First-principles data

| Formula | Symmetry | System | Method | Electron drift mobility along the second-best axis at T = 300 K from AMSET [cm²/Vs] | Fraction of electron scattering due to polar phonons in the pure crystal at 300 K [%] | Intrinsic electron–polar-phonon scattering rate at 300 K [per ps] | Electron mobility at n = 10¹⁹ cm⁻³ and 300 K (AMSET) [cm²/Vs] | σ (AMSET, ne = 10¹⁹ cm⁻³, T = 300 K) [S/cm] | Peak n-type ZT at 300 K with an assumed lattice thermal conductivity |
|---|---|---|---|---|---|---|---|---|---|
| spinel CdS₄Sc₂ | - | temperature: 300, carriers: electrons, doping: 19 | DFT-r2SCAN | 114 | 100 | 46.9 | 131 | 209 | 0.13 |
| vacancy-ordered double perovskite Br₆Cs₂Pd | Fm3̄m, #225 | temperature: 300, carriers: electrons, doping: 19 | DFT-r2SCAN | 11 | 99 | 235.2 | 32 | 52 | 0.30 |